Simulation summary

We ran DFT (r2SCAN) on CaMgGe2Si2 (R3m, no. 160) and found that its DOS near EF (about ±0.4 eV) is 0.170 states/eV per atom.

We ran DFT-LDA on Ru5Pt3 (P-6m2, no. 187) and found that its DOS near EF (about ±0.4 eV) is 1.056 states/eV per atom.

When a neutral vacant Mo site in TiMoS2Se2 (P3m1, no. 156) (24-atom simulation cell) is calculated with r2SCAN+rVV10, the DOS near EF (about ±0.4 eV) is 0.408 states/eV per atom.

We ran DFT (PBE) on a neutral vacant Sb site (next to 4 In) in In2GaSb3 (P3m1, no. 156) (24-atom simulation cell) (remark: doubtful) and found that its DOS near EF (about ±0.4 eV) is 0.188 states/eV per atom.

When Ni6In2BiSb (Pmm2) is calculated with DFT (PBE), the DOS near EF (about ±0.4 eV) is 0.590 states/eV per atom.

When Hf2CN (P4/mmm, no. 123) is calculated with DFT (PBE), the DOS near EF (about ±0.4 eV) is 0.225 states/eV per atom.

When CoGa3 (P42/mnm, no. 136) is calculated with DFT (PBE), the DOS near EF (about ±0.4 eV) is 0.353 states/eV per atom.

We ran GFN1-xTB (tight binding) on Ge7C (P3m1, no. 156) and found that its DOS near EF (about ±0.4 eV) is 0.164 states/eV per atom.

When WVSe2Te2 (P-6m2, no. 187) is calculated with r2SCAN+rVV10, the DOS near EF (about ±0.4 eV) is 0.158 states/eV per atom, the spin polarization P close to the Fermi level is -34.97 % and the maximum site-projected spin moment is 1.078 μB.

We ran DFT (r2SCAN) on TaWS2Se2 (P3m1) and found that its DOS near EF (about ±0.4 eV) is 0.339 states/eV per atom.

We ran DFT-LDA on the (11-20) surface of α-NiS (P63/mmc) (6.8 Å film) and found that its DOS near EF (about ±0.4 eV) is 1.027 states/eV per atom.

We ran r2SCAN+D3(BJ) on a neutral vacant Ta site (site 1 of 2) in 4Hb-TaSe2 (36-atom simulation cell) and found that its DOS near EF (about ±0.4 eV) is 0.574 states/eV per atom.